Crystal & System & Functional & Pull-back force on SiF$_{3}$ at 14.8 fs [eV/Å] & Pull-back force on SiF$_{3}$ at 31.3 fs [eV/Å] & Pull-back force on SiF$_{3}$ at 49.3 fs [eV/Å] & Pull-back force on SiF$_{3}$ at 71.8 fs [eV/Å] & Pull-back force on SiF$_{3}$ at 100.3 fs [eV/Å] & Pull-back force on SiF$_{3}$ at 164.8 fs [eV/Å] \\
\hline
(100)-oriented Si (2×1 reconstruction, starting termination of one H per dimer atom, subsequent HF uptake of 5.1 nm⁻²) & recoil ejection of SiF3 from the surface, COM kick to SiF$_{3}$ along the outward normal, E$_{recoil}$ = 5.412 eV, 1 Si-Si bond to slab, group's Si at depth 1.48 Å from topmost atom, A$_{cell}$ = 1.18 nm², T = 0 K, one run & r2SCAN molecular dynamics & 1.71 & 2.09 & 2.17 & 2.10 & 1.78 & 0.34 \\